Calculated properties

ZrNi2Pt in Cmcm | DFT (r2SCAN) | density 11.93 g/cm³ | energy above competing phases -28 meV/atom | cohesive energy 5.88 eV/atom | states at Fermi level 0.27 per eV per atom
KNaZn2P2 in Pmma | r2SCAN+rVV10 | calculated band gap 1.15 eV
HfTa8 in I4/mmm | DFT (r2SCAN) | volume 18.5 Å³/atom
LiAlO2 in Fmm2 | r2SCAN, of the electrons alone, at long wavelengths | refractive index 1.532 | birefringence 0.058 [expt.: LiAlO2 (phase not stated): refractive index = 1.606 (at 589 nm, along c)]